DFT results

Al3B2As5 (I-4m2, no. 119) / r2SCAN+rVV10 / cell volume per atom: 19 Å³ per atom
intermetallic CdRhPdZn (F-43m, no. 216) / PET-MAD-S 1.6 (machine-learned potential) / cell volume per atom: 15 Å³ per atom